Within optB88-vdW//r²SCAN+rVV10, tetraisopropoxohafnium adsorbed on a-SiO₂ (4.1 OH/nm²) (surface cell area 1.45 nm²) (remark: not checked against measurements; one patch of a glass that a learned potential made; the slab has a lower form) is found to have a molecular adsorption energy (negative if bound) of -1.90 eV.
Bis(ethylcyclopentadienyl)ruthenium adsorbed on a full inhibitor layer of bis(dimethylamino)dimethylsilane (bound by SiMe2(NMe2)2 → SiC4H12N* + C2H6N*; 1.3 per nm²), less one molecule per cell, on bare W(110) (1.48 nm² cell) was studied in r²SCAN+rVV10 (remark: not checked against measurements), where its molecular adsorption energy (negative if bound) equals -3.27 eV.
Within rev-vdW-DF2//r²SCAN+rVV10, MoO2Cl2 adsorbed on a full inhibitor layer of butylphosphonic acid (bound by BuPO3H2 → PC4H10O3* + ½ H2; 5.6 per nm²) on clean TiN(100) surface (surface cell area 1.78 nm²) (remark: not checked against measurements) is found to have a molecular adsorption energy (negative if bound) of -0.43 eV.
Within rev-vdW-DF2//r²SCAN+rVV10, NH3 adsorbed on a full inhibitor layer of acetylacetone (enol) (bound by Hacac → C5H7O2* + ½ H2; 2.7 per nm²) on bare Cu(111) surface (surface cell area 1.48 nm²) (remark: r2SCAN+rVV10 missed its lab check on layers' densities and losses; includes a rearrangement of the surface) is found to have a molecular adsorption energy (negative if bound) of -0.55 eV.
Within optB88-vdW//r²SCAN+rVV10, (ethylcyclopentadienyl)(pyrrolyl)ruthenium adsorbed on a full inhibitor layer of aniline (bound by aniline → C6H6N* + ½ H2; 1.9 per nm²), less one molecule per cell, on bare Ru(0001) surface (surface cell area 1.57 nm²) (remark: not checked against measurements) is found to have a molecular adsorption energy (negative if bound) of -3.26 eV.
Within r²SCAN+rVV10, tetrakis(dimethylamido)hafnium adsorbed on a full inhibitor layer of ethanol (bound by EtOH + OH* → C2H5O* + H2O; 4.7 per nm²), less one molecule per cell, on a-Ta₂O₅ (4.7 OH/nm²) (surface cell area 1.27 nm²) (remark: not checked against measurements; one patch of a glass that a learned potential made; the slab has a lower form) is found to have a molecular adsorption energy (negative if bound) of -1.99 eV.
Within RPBE//r²SCAN+rVV10, trichloro(propyl)silane adsorbed on bare Mo(110) (1.12 nm² cell) (remark: not checked against measurements) is found to have a molecular adsorption energy (negative if bound) of 0.46 eV.
Tetrakis(dimethylamido)hafnium adsorbed on a full inhibitor layer of ethanol (bound by EtOH → C2H5O* + ½ H2; 5.4 per nm²) on bare Co(0001) surface (surface cell area 1.47 nm²) was studied in r²SCAN+rVV10 (remark: not checked against measurements), where its molecular adsorption energy (negative if bound) equals -0.67 eV.